Calculated properties

La3Pt6Cu2Au (C2/m) by hybrid DFT (HSE06) → E_f -0.76 eV/atom